First-principles data

Within PBEsol, Ba$_3$CdO$_8$Sn$_2$ in Pm is found to have a volume per atom of 16 Å3/atom.